amorphous Al2O3 film with W(110) top and bottom electrodes and 6.2 × 10¹⁴ cm⁻² of extra oxygen, W atom (bonded to 1 O at 2.24 Å and 10 W at 2.65 to 3.28 Å; bonded to the added W; in the electrode's outer plane) at W on Al's site (2.4 Å into the amorphous Al2O3 from the electrode's outer plane) in a stack / LAK ΔSCF on r2SCAN geometries (remark: atoms' shifts narrowly missed their lab check; one small model of the interface; the stack has a lower, rebuilt form; includes a wider rearrangement of the stack) / W 4f7/2 BE (vs. E_F, calibrated to one measured line) 31.23 eV / W 4f core-level shift relative to the mean binding energy inside the defect-free electrode 0.03 eV
amorphous HfO2 film with W(110) top and bottom electrodes and 6.2 × 10¹⁴ cm⁻² of extra oxygen, W atom (bonded to 2 O at 2.20 to 2.35 Å, 9 W at 2.66 to 3.27 Å and 1 Al at 2.70 Å; bonded to the added Al; in the electrode's outer plane) at Al on W's site (in the electrode's outer plane) in a stack / PBEsol ΔSCF on r2SCAN geometries (remark: atoms' shifts narrowly missed their lab check; one small model of the interface; the stack has a lower, rebuilt form) / W 4f7/2 BE (vs. E_F, calibrated to one measured line) 31.08 eV / W 4f core-level shift relative to the mean binding energy inside the defect-free electrode -0.05 eV / initial-state W 4f CLS vs. the mean electrode-interior line without the defect 0.02 eV / screening term of ΔBE(W 4f) vs. avg. BE inside the electrode without the defect -0.07 eV
bare W(110) surface, surface W atom (bonded to 10 W, and to Si of the adsorbate; level with the adsorbate-free surface's top heavy atom; one of 2 alike) beside the adsorbed product of the step SiH2* → SiH* + H* (earlier: SiH4 dissociates at its bond to H, then the fragment gives H to the face), coverage 0.88 × 10¹⁴ cm⁻² / PBEsol ΔSCF on r2SCAN+rVV10 geometries (remark: its lab check passed, but had no case like this; the product may have lower forms) / W 4f7/2 binding energy (referenced to the Fermi level, calibrated to one measured line) 31.05 eV / E_B(W 4f7/2) − E_B(substrate W 4f7/2) -0.34 eV